Within harmonic transition-state theory on RPBE//rev-vdW-DF2, the reaction SiH2I2* → SiH2I* + I* on Si-terminated CoSi2(111) precovered with 3.6 CO per nm² (1.12 nm² cell) is found to have a log10 of the reverse rate coefficient in s⁻¹ per surface site at 300 °C, for unit coverages of the reacting species of 5.6.